Simulation summary

AlHI on the Al-terminated (001) surface of θ-phase CuAl$_{2}$ / rev-vdW-DF2 / minimum adsorbate–surface Al–Cu distance: 2.57 Å / shortest adsorbate-surface Al-Al bond length: 2.61 Å / minimum adsorbate–surface H–Al distance: 1.75 Å / minimum adsorbate–surface I–Al distance: 2.82 Å / Al–H bond distance in the adsorbate: 1.78 Å / Al–I bond distance in the adsorbate: 2.77 Å
gaseous V(NiPr2)4 / PBE0-D3(BJ) / shortest V–N bond distance between the central atom and a ligand: 1.876 Å / d$_{max}$(V-N), center to ligand: 1.896 Å / central V atomic charge from intrinsic atomic orbitals: 1.28 e / net atomic charge of the central vanadium atom by Bader partitioning: 1.94 e
otherwise H-terminated Si(001)-(2×1), reaction H* + Cl* → HCl(g) (recombinative desorption) at neighbouring atoms of two dimers in one row (Si-H and Ge-Cl), surface cell area 2.36 nm² / rev-vdW-DF2//r²SCAN+rVV10 (remark: not checked against measurements) / energy of reaction to the separated products: 2.59 eV / energy of reaction to the adsorbed products (desorption not included): 2.38 eV / E$_{des}$ (product): 0.21 eV
Co replacing Si at the coincidence-lattice interface between Ru(0001) and Si-terminated CoSi$_{2}$(111), antisite coverage of one per 0.86 nm², surface unit cells matched 7:13, relative rotation 5.2°, 2% and 2% strain on Ru / RPBE (remark: the same calculation in r2SCAN missed its lab check; an idealized interface, with no sites tried inside the Ru; the conductor would break within itself first) / change in work of separation per antisite atom from the Rice–Wang model, antisite on the CoSi$_{2}$ fracture surface, negative for embrittlement: -0.65 eV
zinc-blende aluminum arsenide, Si-for-Al substitution, in the q = +1 charge state / r²SCAN / Si displacement from the ideal lattice site: 0.00 Å
a 4-atom Au cluster on bare Si(100), with buckled dimers (p(2×2)), unreacted with the surface / r²SCAN+rVV10 (remark: this method missed its lab check; may include a change of the surface itself; rests on an intact structure that is metastable against reacting with the surface) / energy of the heaped or upright form less the flat-lying form: 0.80 eV
orthorhombic Si$_{2}$ON$_{2}$ (disilicon dinitride oxide) (Cmc2$_{1}$), P-for-N substitution / r²SCAN / Bader charge on P for defect charge state q = +1: -1.52 e / Bader charge on P for defect charge state q = 0: -2.01 e / Bader charge on P for defect charge state q = -2: -1.83 e
CHNH$_{2}$* → NH$_{2}$* + CH* on Co(0001) / optB88-vdW//rev-vdW-DF2 (remark: not checked against measurements) / ΔE of reaction with adsorbates at infinite separation: -0.57 eV
short-circuited CoSi$_{2}$(001)/Hf$_{0.5}$Zr$_{0.5}$O$_{2}$(001)/CoSi$_{2}$(001) capacitor with a ferroelectric Pca2_1 film and Co-terminated electrodes, 8 cation planes thick, ordered alloy, fluorite-type CoSi2 strained to fit the film, abrupt single-domain model, polarization counted from cubic fluorite, polarized from bottom to top, with one O vacancy in the outermost layer at the bottom interface, one per 53 Å², neutral cell, planes counted from the interface that the polarization points away from / r²SCAN+rVV10 (remark: not checked against measurements; the electrode is strained by up to 5.1%) / band shift due to the defect at cation plane 7, relative to E$_{F}$: -0.01 eV / band shift due to the defect at cation plane 8, relative to E$_{F}$: 0.00 eV
gas-phase reaction PbEt4 → PbHEt3 + C2H4 / ωB97M-V / transition-state imaginary wavenumber (magnitude): 821 cm⁻¹ / d$_{TS}$(C-H), breaking bond: 1.338 Å / d$_{TS}$(Pb-C), breaking bond: 2.854 Å / transition-state Pb-H bond length (bond being formed): 2.070 Å
the gas-phase dissociative ionization e⁻ + IrMeF3 → IrF3⁺ + CH3 + 2 e⁻ / PBE0-D3(BJ)//ωB97X-D3(BJ) (remark: not checked against measurements; includes a large, rough spin-orbit shift; a ground state's spin is unsure) / minimum energy thermochemically required for the reaction at 0 K: 12.94 eV
bare (100) face of TiN, reaction [C2H6N]* + RuCp2 → C5H5* + [C2H6N]Ru(C5H5) (RuCp2 = bis(cyclopentadienyl)ruthenium) at a full inhibitor layer of bis(dimethylamino)dimethylsilane (bound by SiMe2(NMe2)2 → SiC4H12N* + C2H6N*; 1.1 per nm²), 1.78 nm² surface unit cell / rev-vdW-DF2//r²SCAN+rVV10 (remark: not checked against measurements; a structure isn't fully relaxed; from a constrained structure, not a true saddle; its electronic state is in doubt) / energy barrier with respect to the adsorbed state: 3.64 eV
wurtzite AlN (P63mc), C on N's site next to Ge on Al's site, charge 0 / r²SCAN / average partial charge from Bader analysis of 2 aluminum atoms 3.7 Å away from the defect center: 2.41 e / QTAIM charge of a single N atom 3.7 Å away from the defect centre: -2.41 e
Mn/1T-PtSe$_{2}$ monolayer with one upper-face Se monovacancy (one Mn atom, no substrate), deposited from above, final relaxed position, 47 atoms in the periodic sheet / HSE06+rVV10 on r²SCAN+rVV10 geometries / highest occupied eigenvalue aligned to the electrostatic vacuum potential on the atom's side: -5.79 eV / absolute LUMO level on the vacuum scale, atom side: -4.33 eV
glassy InGaZnO$_{4}$, Zn atom (with a share of the trapped electrons; neighbours O at 1.98, 1.99 and 2.17 Å; nearest metal In at 2.57 Å; 1.68 Å from the defect) at an O vacancy (charge 0; the missing O was bonded to 3 In and 1 Zn; nearest metals In at 1.7 Å, Zn at 1.7 Å, In at 2.3 Å, In at 2.6 Å and Ga at 3.6 Å) / r²SCAN (remark: not checked against measurements; a learned potential made the glass; with the core hole its sign may differ) / Zn 1s BE shift (initial state only) vs. mean Zn BE of the defect-free film: 1.09 eV / defect-induced initial-state shift in the Zn 1s binding energy of the same atom: 0.63 eV
gas-phase dissociation (SiMeCl2)2 → CH3SiClSiCl2CH3 + Cl, parent molecule: 1,1,2,2-tetrachloro-1,2-dimethyldisilane / ωB97M-V//ωB97X-D3(BJ) (remark: not checked against measurements) / ΔE$_{diss}$(0 K): 4.79 eV
CH2CNCH* → CH2CNC* + H* on the Al-terminated RuAl(100) surface / rev-vdW-DF2 (remark: not checked against measurements) / ΔE of reaction with adsorbates at infinite separation: 0.89 eV
amorphous HfO$_{2}$ surface with OH at an areal density of 6.7 nm⁻², Si atom (bonded to N and 3 C) of intact adsorbed SiMe3(NMe2), adsorbate coverage of 0.84 per nm² / r²SCAN ΔSCF on r²SCAN+rVV10 geometries (remark: its lab check passed, but had no case like this; one small patch, and a learned potential made the glass) / E$_{B}$(Si 2p3/2) (adsorbate-free surface E$_{vac}$ = 0, calibrated to one experimental line): 105.38 eV
the aqueous equilibrium [Nb(C6H6O7)(OH)3] ⇌ [Nb(C6H5O7)(OH)3]⁻ + H⁺, ligand, in any protonation state: citrate / ωB97M-V/C-PCM//B3LYP-D4 with no outer waters and a literature proton hydration energy (remark: the same calculation in ωB97M-V/SMD missed its lab check) / acid dissociation exponent at 25 °C: -3.8
tetragonal LaAuSb$_{2}$ (P4/nmm), structure optimized with r2SCAN / LAK (remark: without dispersion, so weakly bound layers or chains may lie too far apart) / ρ₀λ product along a (constant mean free path approximation): 18.1 ×10⁻¹⁶ Ω m² / (ρ₀λ)_c, constant mean free path: 169 ×10⁻¹⁶ Ω m² / ratio λ/⟨σ⟩ of mean free path to direction-averaged conductivity (constant λ): 25.7 ×10⁻¹⁶ Ω m²
vacancy-compensated Zn-doped Pca2₁ ZrO$_{2}$, Zn on 3.12% of cation sites and vacancies on 1.56% of O sites, zero stress, single Zr$_{31}$ZnO$_{63}$ SQS cell, homogeneous polarization switching with polar and spacer layers interchanged / LDA (remark: not checked against measurements) / energy barrier for polarization reversal: 36.2 meV per formula unit / energy difference between the reversed and initial states at fixed dopant positions: 20.7 meV per formula unit / ferroelectric polarization P$_{s}$ along c, half of the total reversal 2P_s: 51.8 μC/cm2
second intermediate state on the reaction path for Ti–O bond rupture by HCl in water-solvated TiF$_{3}$-OTi(OH)$_{3}$ (cluster model for TiO$_{2}$), 3 further explicit waters, etchant at 1 mol/L, its parts already together, a path on which the metal first binds the new group; at this point: with the bond whole and a new group other than water on the metal / ωB97M-V/SMD//B3LYP-D4 / Ti(central)–O(leaving) Wiberg index: 0.37 / net atomic charge of the titanium centre from intrinsic atomic orbitals: 1.54 e / IAO charge q(O) of the leaving atom: -0.79 e / WBI(Ti–Cl, new bond): 0.70
gaseous W(C4H6)3 (C4H6 has SMILES C=CC=C), from the crystal with space group P63/m, 2 formula units per primitive cell, hypothetical packing copied from the Mo analogue, an ordered model of a disordered crystal / rev-vdW-DF2 / molecular dipole moment: 0.03 D / lowest harmonic frequency ω$_{min}$: 115 cm⁻¹ / mean W-C bond length: 2.306 Å
hydroxylated (101) surface of α-cristobalite SiO$_{2}$ with 4.9 single silanol groups nm⁻², etch step (*O)3SiF + HF(g) → (*O)2SiF2 + *OH (HF breaking the Si-O back bond, with a neighbouring group of the surface as the proton's relay), surface unit cell of 1.63 nm² / r²SCAN+rVV10 / bond length of the newly formed Si–F bond in the product state: 1.58 Å / length of the new O-H bond in the product (shorter of two): 0.96 Å / length of the new O-H bond in the product (longer of two): 0.96 Å
gas-phase electron-impact dissociative ionization e + ZrI$_{2}$ → ZrI⁺ + I + 2e / PBE0-D3(BJ)//ωB97X-D3(BJ) (remark: not checked against measurements) / minimum energy thermochemically required for the reaction at 0 K: 10.34 eV
isolated Ti adatom on the bare GaN(10$\bar{1}$0) surface / r²SCAN+rVV10 (remark: the adatom is metastable, as it's lower once it enters or rearranges the surface) / d$_{min}$(adatom–N) at the lowest-energy adsorption site: 1.92 Å / h$_{ad}$ at the global-minimum site (zero at the clean surface's outermost atom): 1.30 Å / q$_{Bader}$ at the most stable adsorption site: 1.28 e / Hirshfeld spin moment (absolute value) of the adsorbed atom at its global-minimum adsorption site: 1.04 μB
gaseous VOBr, name: bromooxovanadium / ωB97M-V without VV10//ωB97X-D3(BJ) (remark: not checked against measurements) / static electronic polarizability (α$_{xx}$ + α$_{yy}$ + α$_{zz}$)/3: 8.10 Å³
isolated neutral Zn–Nb diatomic system, lowest unrestricted SCF solution located / scalar-relativistic LDA (remark: unlike r2SCAN's) / N↑ − N↓ at 1.4 Å separation: 3
SiI3N(C(CH3)(NCH3))(CH3) adsorbed on Si-terminated MnP-type RhSi(011) (axes b < a < c) / optB88-vdW//rev-vdW-DF2 (remark: the same calculation in rev-vdW-DF2 missed its lab check on binding energies; a lower, chelated state may have been missed) / harmonic free energy of adsorption at 10 Pa and 200 °C: -0.01 eV / harmonic free energy of adsorption at 10 Pa and 300 °C: 0.32 eV / harmonic free energy of adsorption at 10 Pa and 400 °C: 0.65 eV
gaseous PH(SiH3), name: hydrido(silyl)phosphorus / ωB97M-V//ωB97X-D3(BJ) (remark: not checked against measurements) / vertical ionization potential: 9.27 eV / adiabatic ionisation potential (AIP) for forming the rearranged cation: 7.64 eV / E(neutral) − E(anion) with both at the neutral equilibrium geometry: 1.68 eV / EA_ad: 1.85 eV / vertical photodetachment energy of the anion: 1.98 eV
amorphous In-Ga oxide (In:Ga = 1:1), In atom (neighbours O at 2.01, 2.06, 2.09, 2.27 and 2.54 Å; nearest metal Ga at 3.30 Å; 3.92 Å from the defect) at an O vacancy holding one H (charge 0; as H on metal; the missing O was bonded to 1 In and 2 Ga; nearest metals In at 1.6 Å, Ga at 2.0 Å, Ga at 2.7 Å, Ga at 3.5 Å and In at 3.7 Å) / LAK on r²SCAN geometries (remark: not checked against measurements; a learned potential made the glass; the isotropic part lacks core polarization; this form is never the stable one in HSE06) / ¹¹⁵In isotropic hyperfine coupling constant: 52.4 MHz / A$_{min}$(¹¹⁵In) (hyperfine principal value of smallest magnitude): 50.1 MHz / ¹¹⁵In HFCC (intermediate-magnitude principal component): 50.4 MHz / ¹¹⁵In HFCC (largest-magnitude principal component): 56.8 MHz
gas-phase dissociative electron attachment e⁻ + SnH(OMe) → Sn(OMe) + H⁻ / B2GP-PLYP-D3(BJ)//ωB97X-D3(BJ) (remark: not checked against measurements) / minimum energy thermochemically required for the reaction at 0 K: 2.07 eV